r2SCAN ΔSCF on r2SCAN+rVV10 geometries predicts that a surface Rh atom (bonded to 9 Rh, and to C of the adsorbate; 0.1 Å above the adsorbate-free surface's top heavy atom) beside the adsorbed product of the step Me* → CH2* + H* (earlier: Me is adsorbed alone) on bare Rh(111) slab (surface coverage 1.01 nm⁻²) (remark: the product may have lower forms) has an E$_{B}$(Rh 3d5/2) (E$_{F}$ = 0, calibrated to one experimental line) of 307.11 eV, a rhodium 3d5/2 core-electron binding energy shift (ΔCEBE) from the same level in the substrate of -0.11 eV, a Rh 3d5/2 XPS shift due to initial-state effects, measured from the substrate's own peak of -0.27 eV and a relaxation contribution to the Rh 3d5/2 chemical shift with respect to the substrate peak of 0.16 eV.